* Pu2ZnGa3 (R-3m): HSE06 (remark: doubtful: it includes the strain energy of another functional's geometry) energy of mixing ΔE_mix (reference states: PuZn2 and PuGa2, both in space group Fd-3m) -64.02 meV/atom
* Ti3RhPt2 (101) surface (#123), 10.9 Å film: HISS (remark: doubtful: it includes the strain energy of another functional's geometry) surface energy 2.18 J m-2
* La3Co3Ni3As5P (P2), far pair: r2SCAN (remark: doubtful: the reference from which the result counts may be unsound) binding energy Eb of the defect pair (negative for attraction) 0.156 eV
* Mg3RuPd2In3 (#189): r2SCAN bulk modulus B 92 GPa
* CaRh2Al2 (#129), neutral Al vacancy (VAl) (5-fold site), 30-atom cell: PBEsol electronic DOS in a window of about ±0.4 eV centered on the Fermi energy 0.419 states/eV per atom
* BeAs2 (#15), Sb dopant on an As site (SbAs) (site 2 of 5), 1 in 16: HSE06 (remark: doubtful: it includes the strain energy of another functional's geometry) substitution energy E_sub 0.52 eV
* LaIrO4 (#14): PBEsol ΔHf -1.93 eV/atom
* HfNb2P (#63), Mo dopant on a Hf site (MoHf), 1 in 6: HSE06 substitution energy E_sub 1.61 eV
* barium cobaltite (BaCoO3) (#166), neutral Co vacancy (VCo) (site 2 of 2), 30-atom cell: PBEsol electronic DOS in a window of about ±0.4 eV centered on the Fermi energy 0.507 states/eV per atom, spin polarization around the Fermi energy -74.09 %, M_tot per cell 9 Bohr magnetons, max. atomic spin moment ms 1.348 Bohr magnetons
* Ca3Ru4Ga4 (#217), neutral Ca-on-Ru antisite (CaRu), 33-atom cell: MS-PBEl electronic DOS in a window of about ±0.4 eV centered on the Fermi energy 0.606 states/eV per atom
* Ca6ZnAl (I4/mmm): r2SCAN electronic DOS in a window of about ±0.2 eV centered on the Fermi energy 0.740 states/eV per atom
* ordered TiIn0.5Al0.5 (110) surface (#123), 4.1 Å film: PBEsol surface energy 1.66 J m-2